DFT results

formula & system & functional & remark & log10 of the reactive sticking coefficient at 300 °C, neglecting site blocking by the layer \\
\hline
Mo(C$_{6}$H$_{6}$)$_{2}$* → Mo(cyclo[CCHCHCHCHCH])(C$_{6}$H$_{6}$)* + H* on Mo(321) with 6.6 CO per nm² adsorbed beforehand & supercell area of 1.67 nm² & harmonic transition-state theory on rev-vdW-DF2 & this method missed its lab check on clean surfaces' barriers; may be too fast, as any rise to the separated fragments isn't counted & 0.0 \\
elementary step (CH3)2NNH2* → CH3N(CH2)NH2* + H* on the Ru(0001) surface precovered by 3.1 Me-amd nm⁻² & 1.59 nm² cell, Me-amd: N,N'-dimethylacetamidinate & harmonic transition-state theory on optB88-vdW//rev-vdW-DF2 & the same calculation in rev-vdW-DF2 missed its lab check on clean surfaces' barriers; any barrier to entering the layer is left out; may be too fast, as any rise to the separated fragments isn't counted & -6.5 \\